Relaxed structures from a DFT study of the ligand transfer F* + SiCl2(CH3)2 → Cl* + SiFCl(CH3)2, which hands Cl to a top Al atom (originally bonded to 5 F) on α-AlF3(01-12) at its fivefold site

They can include metastable forms and reference structures, such as a clean host or a free molecule. Learned potentials proposed many of the starting structures, and made any amorphous part.

A slab (Al48C2Cl2F144H6Si), relaxed in r2SCAN+rVV10 with the first 56 atoms held:
203
Lattice="13.872 0 0 0.5614 13.8607 0 0 0 27.5" pbc="T T F"
F 6.68 0.451 6
F 13.616 0.451 6.001
F 3.353 3.916 6
F 10.285 3.914 6.001
F 6.958 7.379 6.001
F 13.898 7.383 6
F 3.633 10.847 6
F 10.57 10.849 6
F 1.965 0.369 7.363
F 8.901 0.369 7.363
F 3.991 1.794 7.396
F 10.927 1.794 7.397
F 5.574 3.834 7.363
F 12.509 3.834 7.362
F 0.663 5.26 7.395
F 7.6 5.259 7.396
F 2.246 7.3 7.363
F 9.181 7.299 7.362
F 4.272 8.725 7.396
F 11.207 8.725 7.395
F 5.854 10.765 7.363
F 12.791 10.765 7.363
F 0.944 12.19 7.396
F 7.88 12.19 7.396
Al 0.153 0.141 7.579
Al 7.089 0.141 7.579
Al 3.762 3.606 7.579
Al 10.697 3.606 7.58
Al 0.434 7.072 7.579
Al 7.37 7.071 7.579
Al 4.042 10.536 7.579
Al 10.978 10.537 7.579
Al 3.605 0.18 7.966
Al 10.541 0.18 7.967
Al 0.277 3.646 7.966
Al 7.214 3.645 7.967
Al 3.886 7.111 7.966
Al 10.822 7.111 7.965
Al 0.559 10.576 7.966
Al 7.494 10.576 7.966
F 6.93 1.913 8.076
F 13.866 1.913 8.076
F 2.002 3.298 8.083
F 8.938 3.297 8.086
F 3.603 5.378 8.076
F 10.539 5.378 8.075
F 5.611 6.763 8.085
F 12.546 6.763 8.082
F 7.211 8.843 8.075
F 14.147 8.843 8.077
F 2.283 10.227 8.084
F 9.219 10.228 8.083
F 3.883 12.308 8.076
F 10.819 12.308 8.077
F 5.891 13.693 8.084
F 12.827 13.693 8.084
F 4.142 3.335 9.422
F 11.074 3.34 9.422
F 7.753 6.805 9.421
F 4.424 10.269 9.422
F 11.356 10.27 9.424
F 1.093 13.729 9.419
F 8.029 13.735 9.424
F 0.796 6.82 9.452
F 3.291 0.605 9.614
F 10.225 0.605 9.615
F 6.901 4.07 9.616
F 13.836 4.065 9.614
F 3.58 7.538 9.614
F 10.526 7.537 9.617
F 7.181 11.001 9.615
F 14.116 10.986 9.618
F 5.457 0.598 10.876
F 12.39 0.597 10.875
F 0.666 2.006 10.867
F 7.603 2.017 10.884
F 2.132 4.053 10.875
F 9.065 4.064 10.88
F 4.29 5.476 10.87
F 11.214 5.482 10.882
F 5.747 7.534 10.869
F 12.68 7.529 10.936
F 0.949 8.941 10.93
F 7.887 8.951 10.883
F 2.41 10.988 10.871
F 9.345 10.998 10.877
F 4.556 12.411 10.878
F 11.489 12.412 10.881
Al 0.272 0.273 11.133
Al 7.208 0.279 11.14
Al 3.883 3.741 11.137
Al 10.819 3.743 11.138
Al 7.493 7.209 11.137
Al 4.16 10.669 11.137
Al 11.097 10.673 11.14
Al 0.563 7.197 11.205
Al 3.743 0.279 11.348
Al 10.678 0.281 11.349
Al 0.417 3.734 11.346
Al 4.034 7.206 11.345
Al 7.351 3.748 11.351
Al 10.962 7.212 11.356
Al 0.696 10.672 11.354
Al 7.632 10.679 11.35
F 3.496 2.041 11.616
F 10.427 2.044 11.613
F 5.599 3.419 11.613
F 12.532 3.411 11.607
F 7.102 5.511 11.614
F 14.041 5.485 11.622
F 2.294 6.864 11.607
F 9.206 6.886 11.603
F 3.782 8.97 11.615
F 10.704 8.978 11.615
F 5.879 10.355 11.613
F 12.811 10.358 11.619
F 7.381 12.442 11.616
F 14.317 12.439 11.604
F 2.551 13.814 11.609
F 9.485 13.818 11.612
F 6.898 0.742 12.88
F 13.834 0.73 12.872
F 3.576 4.211 12.874
F 10.511 4.213 12.874
F 7.2 7.677 12.878
F 3.847 11.144 12.87
F 10.783 11.14 12.879
F 14.176 7.612 12.95
F 4.141 0.004 13.065
F 11.065 0 13.067
F 0.806 3.411 13.057
F 7.734 3.474 13.071
F 4.469 6.927 13.052
F 11.302 6.94 13.08
F 1.093 10.448 13.073
F 8.028 10.415 13.072
F 0.956 5.545 14.325
F 2.452 7.579 14.327
F 2.12 0.636 14.387
F 9.055 0.639 14.4
F 4.271 2.147 14.398
F 11.191 2.135 14.371
F 5.725 4.102 14.435
F 12.661 4.076 14.415
F 7.869 5.611 14.402
F 4.573 9.086 14.393
F 11.467 9.081 14.433
F 6.008 11.051 14.401
F 12.933 11.052 14.434
F 8.155 12.549 14.429
Al 0.378 0.418 14.52
Al 7.306 0.423 14.529
Al 3.982 3.886 14.524
Al 10.919 3.878 14.52
Al 7.589 7.348 14.53
F 9.332 7.562 14.495
Al 4.266 10.817 14.514
Al 11.194 10.817 14.525
F 1.22 12.544 14.464
Al 0.721 7.289 14.669
Al 3.879 0.405 14.9
Al 10.812 0.408 14.907
Al 0.565 3.855 14.881
Al 7.492 3.868 14.912
Al 4.166 7.337 14.876
Al 11.115 7.319 14.918
Al 0.833 10.782 14.908
Al 7.763 10.801 14.911
F 12.879 6.989 15.044
F 5.679 0.102 15.105
F 12.609 0.096 15.08
F 0.254 2.052 15.139
F 7.187 2.066 15.136
F 2.363 3.542 15.102
F 9.289 3.555 15.08
F 3.853 5.536 15.124
F 10.791 5.513 15.146
F 5.965 7.025 15.104
F 0.513 9.017 15.072
F 7.453 9.002 15.121
F 2.647 10.485 15.105
F 9.566 10.504 15.113
F 4.136 12.463 15.128
F 11.061 12.472 15.128
F 1.149 6.965 16.439
F 3.571 0.824 16.48
F 0.26 4.271 16.469
F 7.22 4.293 16.496
F 10.881 7.728 16.521
F 3.885 7.777 16.463
F 0.551 11.16 16.511
F 7.46 11.203 16.496
Cl 10.451 0.967 16.948
Si 1.123 6.973 18.139
H 12.555 7.134 18.118
H 1.015 9.417 18.128
H 13.106 5.45 18.256
H 2.687 8.828 18.251
Cl 2.502 5.567 18.63
C 13.293 6.473 18.582
C 1.663 8.664 18.585
H 13.165 6.525 19.665
H 1.623 8.792 19.669

A slab (Al48C2Cl2F144H6Si), relaxed in r2SCAN+rVV10 with the first 56 atoms held:
203
Lattice="13.872 0 0 0.5614 13.8607 0 0 0 27.5" pbc="T T F"
F 6.68 0.451 6
F 13.616 0.451 6.001
F 3.353 3.916 6
F 10.285 3.914 6.001
F 6.958 7.379 6.001
F 13.898 7.383 6
F 3.633 10.847 6
F 10.57 10.849 6
F 1.965 0.369 7.363
F 8.901 0.369 7.363
F 3.991 1.794 7.396
F 10.927 1.794 7.397
F 5.574 3.834 7.363
F 12.509 3.834 7.362
F 0.663 5.26 7.395
F 7.6 5.259 7.396
F 2.246 7.3 7.363
F 9.181 7.299 7.362
F 4.272 8.725 7.396
F 11.207 8.725 7.395
F 5.854 10.765 7.363
F 12.791 10.765 7.363
F 0.944 12.19 7.396
F 7.88 12.19 7.396
Al 0.153 0.141 7.579
Al 7.089 0.141 7.579
Al 3.762 3.606 7.579
Al 10.697 3.606 7.58
Al 0.434 7.072 7.579
Al 7.37 7.071 7.579
Al 4.042 10.536 7.579
Al 10.978 10.537 7.579
Al 3.605 0.18 7.966
Al 10.541 0.18 7.967
Al 0.277 3.646 7.966
Al 7.214 3.645 7.967
Al 3.886 7.111 7.966
Al 10.822 7.111 7.965
Al 0.559 10.576 7.966
Al 7.494 10.576 7.966
F 6.93 1.913 8.076
F 13.866 1.913 8.076
F 2.002 3.298 8.083
F 8.938 3.297 8.086
F 3.603 5.378 8.076
F 10.539 5.378 8.075
F 5.611 6.763 8.085
F 12.546 6.763 8.082
F 7.211 8.843 8.075
F 14.147 8.843 8.077
F 2.283 10.227 8.084
F 9.219 10.228 8.083
F 3.883 12.308 8.076
F 10.819 12.308 8.077
F 5.891 13.693 8.084
F 12.827 13.693 8.084
F 4.143 3.333 9.419
F 11.074 3.34 9.424
F 7.752 6.804 9.42
F 4.423 10.268 9.422
F 11.356 10.272 9.424
F 1.093 13.731 9.419
F 8.029 13.735 9.424
F 0.798 6.821 9.452
F 3.292 0.603 9.615
F 10.225 0.606 9.615
F 6.902 4.068 9.616
F 13.836 4.064 9.615
F 3.577 7.538 9.613
F 10.524 7.537 9.616
F 7.18 11.001 9.615
F 14.117 10.987 9.618
F 5.457 0.596 10.877
F 12.391 0.6 10.875
F 0.668 2.009 10.87
F 7.603 2.016 10.884
F 2.131 4.053 10.874
F 9.066 4.064 10.884
F 4.289 5.475 10.868
F 11.213 5.482 10.881
F 5.743 7.53 10.864
F 12.681 7.531 10.929
F 0.949 8.943 10.931
F 7.885 8.95 10.882
F 2.41 10.99 10.873
F 9.344 10.998 10.876
F 4.556 12.409 10.881
F 11.49 12.414 10.879
Al 0.272 0.275 11.134
Al 7.208 0.277 11.14
Al 3.883 3.74 11.131
Al 10.82 3.744 11.141
Al 7.491 7.208 11.135
Al 4.16 10.668 11.137
Al 11.096 10.674 11.14
Al 0.561 7.199 11.205
Al 3.743 0.277 11.348
Al 10.679 0.282 11.348
Al 0.417 3.736 11.349
Al 4.032 7.205 11.344
Al 7.353 3.746 11.351
Al 10.963 7.213 11.355
Al 0.695 10.675 11.354
Al 7.633 10.678 11.35
F 3.498 2.04 11.614
F 10.426 2.044 11.613
F 5.599 3.418 11.611
F 12.533 3.411 11.61
F 7.101 5.509 11.614
F 14.04 5.487 11.622
F 2.293 6.864 11.608
F 9.204 6.887 11.601
F 3.782 8.969 11.617
F 10.704 8.979 11.613
F 5.879 10.353 11.613
F 12.811 10.36 11.619
F 7.382 12.44 11.616
F 14.316 12.442 11.604
F 2.551 13.815 11.61
F 9.485 13.817 11.611
F 6.898 0.74 12.879
F 13.837 0.737 12.874
F 3.574 4.211 12.864
F 10.522 4.212 12.88
F 7.182 7.673 12.872
F 3.849 11.134 12.875
F 10.781 11.147 12.877
F 14.174 7.614 12.951
F 4.138 -0.001 13.067
F 11.068 0.002 13.066
F 0.797 3.421 13.064
F 7.741 3.473 13.072
F 4.463 6.931 13.055
F 11.316 6.938 13.071
F 8.025 10.411 13.072
F 1.094 10.454 13.072
F 0.947 5.551 14.334
F 2.449 7.578 14.336
F 2.123 0.64 14.4
F 9.056 0.637 14.397
F 4.283 2.137 14.389
F 11.189 2.139 14.367
F 5.73 4.098 14.413
F 7.869 5.609 14.413
F 9.327 7.567 14.425
F 4.563 9.081 14.44
F 11.471 9.089 14.41
F 6.006 11.043 14.404
F 12.932 11.064 14.431
F 8.156 12.544 14.432
Al 0.379 0.425 14.522
Al 7.31 0.419 14.528
Al 3.991 3.873 14.504
Al 10.917 3.883 14.533
F 12.662 4.078 14.469
Al 7.589 7.347 14.521
Al 4.264 10.817 14.521
Al 11.193 10.821 14.523
F 1.222 12.551 14.457
Al 0.707 7.299 14.673
Al 3.884 0.401 14.9
Al 10.814 0.412 14.906
Al 0.572 3.861 14.898
Al 7.492 3.865 14.913
Al 4.161 7.324 14.88
Al 11.102 7.331 14.907
Al 0.828 10.792 14.905
Al 7.765 10.794 14.912
F 5.683 0.094 15.102
F 12.611 0.102 15.08
F 0.258 2.057 15.15
F 7.187 2.062 15.135
F 2.376 3.532 15.09
F 9.286 3.557 15.092
F 3.856 5.518 15.118
F 10.778 5.525 15.137
F 5.963 7.023 15.101
F 12.866 7.006 15.053
F 0.509 9.029 15.065
F 7.457 8.995 15.123
F 2.642 10.492 15.109
F 9.566 10.503 15.109
F 4.138 12.463 15.132
F 11.06 12.476 15.128
F 1.147 6.99 16.437
F 3.588 0.83 16.48
F 0.343 4.276 16.499
F 7.188 4.281 16.495
F 3.871 7.697 16.489
F 10.798 7.76 16.487
F 0.551 11.177 16.508
F 7.449 11.194 16.495
Cl 10.46 0.982 16.945
H 2.785 5.208 17.634
Si 1.226 6.998 18.133
H 1.065 9.445 18.085
H 2.743 8.887 18.267
C 2.363 5.617 18.553
C 1.71 8.708 18.568
Cl 13.167 6.648 18.654
H 1.839 4.814 19.068
H 3.187 5.973 19.171
H 1.628 8.846 19.648
